Task: estimate the HISS result for a Si self-interstitial adjacent to Bi at a substitutional site in diamond cubic elemental silicon (space group Fd-3m) (net magnetization 1 μB (q = +2), 0 μB (q = +1), metastable geometry for q = +1) (remark: one charge is never the lowest (negative U); it has rearranged away from the named sites; the pair isn't bound at some charges; such barriers missed their lab check, and real ones can be far lower).
Answer: Marcus barrier for electron capture in charge state +2 0.25 eV and ΔE_b for h⁺ capture (Marcus), initial charge state +1 0.12 eV

Q: What does BEEF-vdW on rev-vdW-DF2 geometries give for an ordered monolayer of the thiol C10H5F17S (R-SH → RS* + ½ H2, R = 1H,1H,2H,2H-perfluorodecyl) on bare CoSi2(111), ending in a Si-Co-Si trilayer (coverage 2.34 molecules nm⁻², 2 per surface cell) (remark: this kind of calculation missed its lab check; such changes were mostly too negative)?
A: The work function difference (coated minus uncoated) is -0.28 eV.

Task: estimate the r²SCAN+rVV10//rev-vdW-DF2 result for the elementary step NH3* → NH2* + H* on Ir(211) precovered with 1.6 cyclopentadienyl groups per nm² (1.82 nm² surface supercell) (remark: not checked against measurements).
Answer: reaction energy E_rxn, non-interacting separate adsorbates -0.78 eV

Q: What does r2SCAN give for CoAl (space group Pm-3m) (in uniaxial strain normal to (100), lateral lattice held) (remark: not checked against measurements; run without spin, though a magnetic state lies lower at the highest stress; approximate; only a few wavevectors were tested)?
A: The soft-phonon-limited theoretical strength (true stress) is 35.6 GPa and the relative elongation ΔL/L_0 at the first loss of stability is 29.0 %.

Task: estimate the r2SCAN result for an O atom (bonded to 1 In and 2 Ga; 2.65 Å from the defect) at interstitial H (charge +1; as a hydroxyl; nearest metals Ga at 2.3 Å, Ga at 2.5 Å, Ga at 2.6 Å, Ga at 3.0 Å and Ga at 3.2 Å) in amorphous In-Ga-O with In:Ga = 1:5 (remark: such values missed their lab check; a learned potential made the glass; the sign means little, as η is near 1).
Answer: nuclear quadrupole coupling constant C_Q of ¹⁷O -4.90 MHz and quadrupolar asymmetry parameter η_Q 0.98

Q: What does B3LYP-D4/C-PCM with 12 explicit outer waters give for [Ba(C2H3O2)(OH)(H2O)5] dissolved in water (dodecahedral, singlet, ligand bound by 2 carboxyl O; ligand, in any protonation state: acetate)?
A: The average distance from barium to the coordinated carboxyl oxygen is 2.843 Å, the average Ba–O distance to the hydroxo ligands is 2.685 Å, the d_avg(Ba–OH₂) is 2.872 Å, the number of H-bonds donated by the solute to the outer waters is 9 and the number of H-bonds accepted from outer-shell waters is 6.

Q: What does r²SCAN with HSE06 band edges give for B in an interstitial position in YAG (yttrium aluminium garnet) (remark: a lower state may be missing; a charge may not be stable; the carriers may be the host's own; the host's gap may be too narrow)?
A: The trap level E_t − E_v (-3/-2) is 6.05 eV and the trap depth E_c − E_t (-3/-2) is 0.20 eV.

Task: estimate the HISS result for Na on Al's site in wurtzite AlN (space group P63mc) (net spin 2 μB at charge 0 and 1 μB at charge -1, in a metastable form at charge -1) (remark: from an extrapolated curve; such barriers missed their lab check, and real ones can be far lower).
Answer: hole capture barrier E_b (classical, CCD, initial charge state q = -1) 0.33 eV

Q: What does r²SCAN+rVV10 give for the reaction As-Se + HF → As-F + H-Se of one molecule with one As-Se bond in amorphous As2Se3 (at one 2.4 Å bond picked as typical, with the attacked As bonded to 3 Se, and the leaving Se to 2 As at an angle of 100° to the bond) (remark: barely checked against measurements; a learned potential made the glass; probably about 0.2 eV too low, to judge by coupled cluster on molecules; the highest of 2 saddles)?
A: The barrier height ΔE‡ relative to the infinitely separated molecule and glass is 1.04 eV and the E_a (from the molecule's lowest state next to the bond) is 1.44 eV.

Task: estimate the r²SCAN+rVV10 result for the etch step *TiF2 + *O + HF(g) + H2O(g) → *TiF2-F + *O-H + H2O(g) (HF splitting its H-F bond over TiF2 and O, with H2O as the proton's relay) on F-terminated rutile TiO2(110) with terminal and bridging fluorine densities of 5.2 and 5.2 nm⁻², respectively (reactant geometry around one Ti of the site: r(Ti-O) = 1.86, 1.90, 1.90, 2.02 Å, r(Ti-F) = 1.97, 1.97 Å, in-plane cell area 1.15 nm²) (remark: sensitive to the slab's thickness; the surface is metastable, as it has a lower form).
Answer: zero-point correction to the co-adsorption energy of both molecules before reaction 0.18 eV and reaction ZPE change, ΔZPE_rxn (separated products minus separated reactants) 0.14 eV

Task: estimate the r2SCAN result for an O atom (bonded to 3 In; 2.71 Å from the defect) at an O vacancy (charge 0; the missing O was bonded to 4 In; nearest metals In at 1.5 Å, In at 1.9 Å, In at 2.4 Å, In at 2.6 Å and In at 3.7 Å) in amorphous In-Ga-Zn oxide (In:Ga:Zn = 10:1:1) (remark: such values missed their lab check; a learned potential made the glass; includes a lasting rearrangement of the glass).
Answer: nuclear quadrupole coupling constant C_Q of ¹⁷O 4.39 MHz and quadrupolar asymmetry parameter η_Q 0.54

Q: What does r2SCAN give for wz-GaN:Ca,Si with 8.33% Ca and 8.33% Si as percentages of all cation sites ((0001) layer biaxially strained by 0%, one quasi-random Ga40Ca4Si4N48 structure, one polar domain) (remark: the same calculation in r2SCAN+rVV10 missed its lab check)?
A: The piezoelectric charge constant d33,f of a clamped film, perpendicular to the film plane is 2.16 pm/V.

Task: estimate the binary-encounter-Bethe (BEB) theory on G0W0 levels//ωB97X-D3(BJ) result for gaseous EtNH2 (name: ethylamine) (remark: not checked against measurements).
Answer: 70 eV total electron ionisation (EI) cross-section 8.77 Å², 100 eV total electron ionisation (EI) cross-section 8.58 Å², 200 eV total electron ionisation (EI) cross-section 6.83 Å², 500 eV total electron ionisation (EI) cross-section 4.01 Å² and 1000 eV total electron ionisation (EI) cross-section 2.43 Å²

Task: estimate the optB88-vdW on rev-vdW-DF2 geometries result for an ordered monolayer of the phosphonic acid C7H9O3P (R-PO(OH)2 → RPO3H* + ½ H2, R = benzyl) on clean TiN(100) surface (coverage 4.48 molecules nm⁻², 2 per surface cell) (remark: this kind of calculation missed its lab check; such changes were mostly too negative; noisy by about 0.05 eV).
Answer: work function difference (coated minus uncoated) 0.63 eV

Task: estimate the r2SCAN result for an O atom (bonded to 3 In and 1 Zn; 2.91 Å from the defect) at interstitial H (charge +1; as a hydroxyl; nearest metals In at 2.6 Å, Zn at 2.7 Å, In at 2.7 Å, Ga at 2.7 Å and In at 3.0 Å) in a-InGaZnO (In:Ga:Zn = 2:1:2) (remark: such values missed their lab check; a learned potential made the glass).
Answer: nuclear quadrupole coupling constant C_Q of ¹⁷O 2.18 MHz and quadrupolar asymmetry parameter η_Q 0.78

Task: estimate the RPBE on rescaled r²SCAN geometries result for a free-standing 4.12 nm thick (001) film of NbAs (space group I41md) (28 atomic layers, unlike faces with the top one Nb-terminated) (remark: this method missed its lab check on elements' work functions).
Answer: electron work function W, mean of the top and bottom sides 4.26 eV

Task: estimate the ωB97M-V//ωB97X-D3(BJ) result for an intermediate of the gas-phase oxidative addition Ir(C2H4)Cp + CH4 → IrH(C2H4)(CH3)Cp (in the singlet state, with the new bonds and those yet to be cleaved) (remark: not checked against measurements).
Answer: relative enthalpy ΔH at 298 K (isolated reactants taken as zero) -32.6 kJ/mol

Q: What does LAK on r²SCAN geometries give for an O atom (bonded to 1 In and 2 Ga; 2.70 Å from the defect) at an O vacancy (charge +2; the missing O was bonded to 1 In, 1 Ga and 1 Zn; nearest metals Zn at 1.8 Å, In at 2.3 Å, Ga at 2.5 Å, Ga at 3.5 Å and In at 4.0 Å) in amorphous InGaZnO4 of low density (5.24 g/cm³) (remark: such values missed their lab check; a learned potential made the glass; includes a lasting rearrangement of the glass)?
A: The nuclear quadrupole coupling constant C_Q of ¹⁷O is 4.24 MHz.

Task: estimate the r²SCAN+rVV10 result for a 5-atom Al cluster on the β-Si3N4(10-10) surface with NH2 and NH groups at 4.5 and 4.5 per nm², respectively (energetically best arrangement flat on the substrate) (remark: the flat form isn't level).
Answer: shortest intracluster Al–Al distance 2.46 Å, shortest adsorbate–N(surface) distance 1.99 Å, total Hirshfeld spin moment of the cluster 0.8 Bohr magnetons and adhesion energy relative to the free cluster frozen in its supported geometry (positive = bound) 2.64 eV

Task: estimate the r²SCAN+rVV10 result for the reaction Si-N + CH3OH → Si-OCH3 + H-N of one molecule with one Si-N bond in amorphous SiOCN with 11% H (modelled as Si40O40N18C10H14) (at one 1.74 Å bond picked for a low transition state, with the attacked Si bonded to 1 O and 3 N, and the leaving N to 3 Si at angles of 110° and 115° to the bond, with the molecule beside it, before it reacts) (remark: the glass is a bond-switching model).
Answer: Bader charge on Si at the site of attack 3.14 e, net atomic charge of the leaving N from Bader analysis -2.31 e, net Bader charge on the reacting molecule's O -1.17 e and net atomic charge of the transferred H from Bader analysis 0.61 e

Q: What does harmonic transition-state theory on rev-vdW-DF2 give for the surface reaction HI_ad → H_ad + I_ad on Rh(111) in the presence of 11.9 preadsorbed F per nm² (1.01 nm² surface supercell) (remark: this method missed its lab check on clean surfaces' barriers; any barrier to entering the layer is left out; no saddle, as the path falls straight to the products)?
A: The log10 of the reactive sticking coefficient at 300 °C, neglecting site blocking by the layer is -0.1.

Q: What does PBE0-D3(BJ)/SMD//B3LYP-D4 give for aqueous-phase Si–O bond cleavage by H2O in a Si(CH3)2F-OSiH3 cluster model of low-k organosilicate glass (in neat water with 3 additional explicit waters, associative route) (remark: this method missed its lab check; the change with temperature is unreliable)?
A: The log10 of the pseudo-first-order Eyring rate constant per bond in s⁻¹ at 80 °C in pure water is -2.3 and the log10 of the pseudo-first-order Eyring rate constant per bond in s⁻¹ at 160 °C in pure water is -1.0.

Task: estimate the PBEsol result for cobalt monosilicide (space group P213) (B20 structure, loaded in tension along [111] under uniaxial stress).
Answer: true stress at 1% elongation 3.18 GPa, true stress at 2.5% elongation 7.61 GPa, true stress at 5% elongation 14.0 GPa, true stress at 7.5% elongation 19.3 GPa, true stress at 10% elongation 23.5 GPa and true stress at 12.5% elongation 26.7 GPa

Task: estimate the r2SCAN result for vacancy-assisted Rh migration in elemental ruthenium (space group P63/mmc) (occupying the Ru lattice site, associated with a missing Ru atom) (remark: this method missed its lab check on differences between solutes).
Answer: intrinsic diffusion activation energy (equilibrium vacancies) 5.04 eV and diffusion activation energy at constant vacancy concentration 2.22 eV